DFT results

Within r2SCAN+rVV10, Pd2PtTe6 (C2/m) is found to have a mean Bader basin volume (Pd) of 17.8 Å³, a mean Bader basin volume (Pt) of 20.3 Å³ and a mean Bader basin volume (Te) of 30.7 Å³. Au<sub>3</sub>O<sub>2</sub>Rb<sub>9</sub> (P-3m1, no. 164) was studied in r²SCAN, where its unscreened plasma energy of free electrons equals 1.85 eV, its least unscreened plasma energy over polarisations equals 1.62 eV, its lowest plasmon equals 1.38 eV, its width of clear window above plasmon equals 0.00 eV, its sunlight absorbed by an opaque piece equals 77 % and its daylight through a 10 nm film equals 89 %. AgF<sub>3</sub>Mg (Pnma, no. 62) was studied in HSE, where its calculated band gap equals 4.26 eV. AlGaRu<sub>2</sub> (P4/mmm, no. 123) was studied in r²SCAN, where its mean Bader charge (Ru) equals -1.28 e, its mean Bader charge (Ga) equals 0.49 e and its mean Bader charge (Al) equals 2.07 e. CeLaO<sub>6</sub>Ti<sub>2</sub> (Pmn2<sub>1</sub>, no. 31) was studied in r2SCAN+U, where its site moments (Ce) equals 0.98 μB and its site moments (Ti) equals 0.66 μB. Within r²SCAN, AsHfPZr (P6<sub>3</sub>mc, no. 186) is found to have an electrons per atom (filled shells, Hf 5d) of 3.1, an electrons per atom (filled shells, Zr 4d) of 3.1, a band centre from the Fermi level (filled shells, Zr 4d) of -3.13 eV, an electrons per atom (filled shells, As 4s) of 1.5, a band centre from the Fermi level (filled shells, As 4s) of -11.46 eV and an electrons per atom (filled shells, As 4p) of 3.8. Ca<sub>2</sub>LaNbO<sub>6</sub> (R3, no. 146) was studied in r²SCAN, where its electron density of states mass equals 16 m_e, its effective density of conduction states at 300 K equals 1.6e+21 per cm³, its distance to the next conduction band equals 0.01 eV, its hole mass equals 4.7 m_e, its hole density of states mass equals 13 m_e and its effective density of valence states at 300 K equals 1.2e+21 per cm³. Cs2Cd2Po2S (C2/m) was studied in r2SCAN+rVV10, where its electron density of states mass equals 0.19 m_e, its effective density of conduction states at 300 K equals 2e+18 per cm³, its distance to the next conduction band equals 0.86 eV, its hole mass equals 0.68 m_e, its hole density of states mass equals 1.2 m_e and its effective density of valence states at 300 K equals 3.3e+19 per cm³. GeRu<sub>2</sub> (Pnma, no. 62) was studied in r²SCAN (remark: metallic, and in good metals electrons carry most of the heat), where its bulk over shear modulus equals 2.58, its longitudinal sound speed equals 5.91 km/s, its transverse sound speed equals 2.99 km/s, its mean sound speed equals 3.35 km/s, its Debye temperature equals 417 K and its minimum lattice thermal conductivity equals 1.2 W/(m K). CaLa<sub>3</sub>P<sub>4</sub> (Pm-3m, no. 221) was studied in r2SCAN+rVV10 (remark: metallic, and in good metals electrons carry most of the heat), where its bulk over shear modulus equals 2.13, its longitudinal sound speed equals 5.09 km/s, its transverse sound speed equals 2.74 km/s, its mean sound speed equals 3.06 km/s, its Debye temperature equals 303 K and its minimum lattice thermal conductivity equals 0.65 W/(m K). Au<sub>2</sub>BiSr<sub>5</sub> (I4/mcm, no. 140) was studied in r²SCAN, where its field gradient Vzz (Bi) equals 4.55 ×10²¹ V/m², its field gradient's asymmetry (Bi) equals 0.00, its quadrupole coupling size (Bi) equals 46.4 MHz and its highest NQR line (Bi) equals 7.74 MHz. Within r2SCAN+rVV10, C15H12Ag2N4O6S (P-1) is found to have an electron mass within layers of 5.6 m_e, an electron density of states mass of 8.0 m_e, an effective density of conduction states at 300 K of 5.7e+20 per cm³, a distance to the next conduction band of 0.16 eV, a hole mass of 8.6 m_e and a hole mass within layers of 5.8 m_e. Mg<sub>2</sub>P<sub>2</sub>Pd<sub>3</sub> (C2/m, no. 12) was studied in r²SCAN, where its permittivity at 633 nm (ε1) equals -0.70 and its permittivity at 633 nm (ε2) equals 14. CsFeLuS<sub>3</sub> (Cmcm, no. 63) was studied in r2SCAN+rVV10, where its field gradient Vzz (Cs) equals 7.61 ×10²¹ V/m², its field gradient's asymmetry (Cs) equals 0.62, its quadrupole coupling size (Cs) equals 0.631 MHz, its highest NQR line (Cs) equals 0.130 MHz, its field gradient Vzz (Lu) equals 7.01 ×10²¹ V/m² and its field gradient's asymmetry (Lu) equals 0.57. Within r²SCAN, LiBi (P4/mmm) is found to have a colour CIELAB (L*) of 86, a colour CIELAB (a*) of 7, a colour CIELAB (b*) of 0.00 and a colour CIELAB (C*) of 7. Within r²SCAN, Fe<sub>3</sub>VZr<sub>2</sub> (R-3m, no. 166) is found to have a magnetisation of 0.49 T and a spin polarisation at Fermi level of 22 %. Within HSE, CdBrCl2 (P-1) is found to have a calculated least direct gap of 2.69 eV and a calculated band gap with spin-orbit coupling of 2.63 eV. Within r²SCAN, CuPd<sub>6</sub>W (P4/mmm, no. 123) (remark: metallic, and in good metals electrons carry most of the heat) is found to have a bulk over shear modulus of 2.51, a longitudinal sound speed of 4.94 km/s, a transverse sound speed of 2.52 km/s, a mean sound speed of 2.82 km/s, a Debye temperature of 344 K and a minimum lattice thermal conductivity of 0.93 W/(m K). Within r²SCAN, Ag<sub>3</sub>B<sub>5</sub>Pt<sub>9</sub> (P-62m, no. 189) is found to have a calculated band gap of 0.00 eV. Within r²SCAN, Cr<sub>3</sub>Rh<sub>4</sub>V (I4/mmm, no. 139) is found to have a calculated band gap of 0.00 eV. Within r²SCAN, Ni<sub>9</sub>SbZr<sub>2</sub> (P4/mmm, no. 123) is found to have a volume of 12.7 Å³/atom. Hf3AuIn2 (P4/mmm) was studied in r²SCAN, where its volume equals 20.6 Å³/atom. Within HSE, BiMgO<sub>6</sub>Sr<sub>2</sub> (P2<sub>1</sub>/c, no. 14) is found to have a calculated least direct gap of 0.29 eV. Within r²SCAN, CaLa<sub>2</sub>Ni<sub>2</sub> (P4/mbm, no. 127) is found to have a plasma frequency of 3.08 eV, a rms Fermi velocity of 3.24 ×10⁵ m/s, a resistivity times mean free path of 17.8 ×10⁻¹⁶ Ω m², a lowest plasma frequency of 3.00 eV, a highest plasma frequency of 3.23 eV and a resistivity times mean free path along best axis of 16.4 ×10⁻¹⁶ Ω m². Within r²SCAN, In<sub>2</sub>MnPt<sub>9</sub> (P4/mmm, no. 123) is found to have a resistivity times mean free path along worst axis of 13.7 ×10⁻¹⁶ Ω m² and a spin polarisation of current of 17 %. ThPtSn (F-43m) was studied in HSE, where its calculated band gap equals 1.06 eV. Within r2SCAN+rVV10, NaTl3Np2Te6 (C2/m) is found to have a volume of 34.6 Å³/atom. Within r²SCAN, LuTa7O19 (P-6c2) is found to have a hole mass (in the ab plane) of 5.8 m_e and a hole mass (along c) of 12 m_e. Within r²SCAN, calcium ferrite-type Al<sub>2</sub>CaO<sub>4</sub> is found to have a gap slope with pressure of 5.4 meV/GPa, a calculated gap slope with log volume of -1.11 eV, a calculated least direct gap slope with log volume of -1.11 eV and a hydrostatic bulk modulus of 205 GPa. InLa<sub>2</sub>Ni<sub>2</sub> (Cmmm, no. 65) was studied in r²SCAN, where its plasma frequency equals 3.75 eV, its rms Fermi velocity equals 4.42 ×10⁵ m/s, its resistivity times mean free path equals 16.2 ×10⁻¹⁶ Ω m², its lowest plasma frequency equals 2.55 eV, its highest plasma frequency equals 4.60 eV and its resistivity times mean free path along best axis equals 11.4 ×10⁻¹⁶ Ω m². Within r²SCAN, AsCTi<sub>2</sub> (P6<sub>3</sub>/mmc, no. 194) is found to have an absorption of a small sphere in water (400 to 700 nm) of 13 μm²/μm³ and an absorption of a small sphere in water (700 to 1350 nm) of 6.0 μm²/μm³. Within r²SCAN, As<sub>4</sub>MnNi<sub>3</sub>Sr<sub>2</sub> (P-4m2, no. 115) is found to have a calculated band gap of 0.00 eV.